Calculated properties

Calculations on B4N3As in P3m1 (+1.2% biaxial strain in the (0001) plane) with r2SCAN yield a lattice constant a of 2.769 Å, a lattice constant c of 9.269 Å, a density of 4.321 g/cm³, a mean distance to the nearest neighbour of 1.617 Å, a shortest distance from As to its first shell of neighbours of 1.874 Å and a longest distance from As to its first shell of neighbours of 2.063 Å.
Calculations on Pb2TeSe6 in C2/m with r²SCAN+rVV10 yield an energy of formation of -0.17 eV per atom.